[r2SCAN+rVV10] (101) surface of α-cristobalite SiO2 with 4.9 Q³ silanols/nm², band of the bend of OH bonded to Si (mixed with the motion of the slab's own bonds; the lower in wavenumber of 2 such; one mode per cell) at the reacting site after the step O-HfCl3* + N2H4 → O-HfCl2(NHNH2)* + HCl (earlier: HfCl4 binds at O-H and loses Cl as HCl), 1.6 nm² cell (remark: the product may have lower forms; less sure, as it couples to atoms that were held): share of the named motion in the band = 70 %